compound & symmetry & case & theory & result \\
\hline
Sr3Ir4Ga4 & I-42m & Ge substituting for Ga, 1 in 12 & PET-MAD-S 1.6 (machine-learned potential) & energy of substitution -0.33 eV \\
HfVGa & I4/mmm & Mn atom occupying a vanadium lattice site, 1 out of 10 & HSE & electronic density of states near the Fermi level (within about 0.4 eV) 0.567 states/eV per atom \\
(100)-oriented AgCuAl$_{2}$S$_{4}$ surface & I-42m & 13.3 Å slab & GGA-PBEsol & surface formation energy 1.21 J m-2 \\
RuCo4Al2Si3 & Amm2 & - & GGA-PBEsol & electronic density of states near the Fermi level (within about 0.4 eV) 0.458 states/eV per atom; spin polarization near the Fermi level 2.30 %; largest single-site spin moment (m$_{max}$) 0.668 μ_B; mixing enthalpy with respect to Cmmm RuCo$_{4}$Al$_{5}$ and Cmmm RuCo$_{4}$Si$_{5}$ -57.86 meV/atom \\
(100)-oriented AmOCl surface & P4/nmm & 3.9 Å slab & PBEsol+U & IP 5.99 eV \\
Ru2PtNiAl4 & R-3m & (11-20) surface, 6.3 Å film & HSE & electronic density of states near the Fermi level (within about 0.2 eV) 0.367 states/eV per atom \\
CuIn2PSe2 & I-4m2 & (100) surface, 4.1 Å film & r²SCAN & mean nearest-neighbor separation 2.445 Å; extent of the slab's atomic coordinates along the surface normal 4.547 Å; smallest interatomic separation 2.390 Å \\
Y$_{3}$Cu$_{2}$Al & P4/mmm & - & SevenNet-0 (machine-learned potential) & modulus of rigidity (Hill average) 22.96 GPa; VRH Young's modulus 62.15 GPa; elastic stiffness c11 95.81 GPa; elastic stiffness c12 57.72 GPa; elastic stiffness c13 58.10 GPa; elastic stiffness c33 97.43 GPa \\
rocksalt TaC & - & As atom occupying a Ta lattice site, 1 out of 27 & r²SCAN & energy of substitution 5.19 eV \\
OsCd$_{2}$C$_{6}$N$_{6}$ & P-31m & O atom occupying a N lattice site, 1 out of 18 & r²SCAN & a-axis length 6.401 Å; unit-cell edge length c 6.582 Å; average distance from the dopant site to its nearest neighbor 1.164 Å; volume change per atom 0.739 % \\
La$_{4}$FeNiO$_{8}$ & C2/m & - & HSE & net magnetic moment μ 0.29 μB/atom \\
BaH$_{2}$O$_{7}$Cl$_{2}$ & C2/c & Br atom occupying a Cl lattice site, 1 out of 4 & r²SCAN & energy of substitution 0.40 eV \\
Rh & Fm-3m & - & vdW-DF3-opt2 & electronic density of states near the Fermi level (within about 0.4 eV) 1.421 states/eV per atom \\
Ba$_{4}$Mg$_{2}$RhCu & P-6m2 & neutral antisite Rh on the Mg sublattice (next to 3 Cu), periodic cell with 32 atoms & r²SCAN & electronic density of states near the Fermi level (within about 0.4 eV) 0.755 states/eV per atom \\
SrCuSeF & P4/nmm & (100) surface, 8.0 Å film & HSE & surface formation energy 0.56 J m-2 \\
CrS2 & R3m & P substituting for S (site 1 of 2), 1 in 32 & rVV10 & theoretical largest gap near E$_{F}$ 0.326 eV; theoretical energy gap between occupied and unoccupied states 0.000 eV \\